DFT results

orthorhombic yttrium orthocobaltite
functional: r2SCAN+U
average QTAIM charge of Y: 2.25 e
average QTAIM charge of Co: 1.50 e
average QTAIM charge of O: -1.25 e

LaIr2Ge2 (space group I4/mmm)
functional: r2SCAN meta-GGA
average interband ε₂ between 800 and 2500 nm: 19